Formula; Space group; System; Theory; Distance from osmium to the furthest atom in its first coordination sphere [Å]; Lattice strain Δd/d_0 of the (010) planes [%]
orthorhombic OsB2; #59; +2.4% biaxial strain parallel to (010); DFT-PBEsol; 2.338; -1.530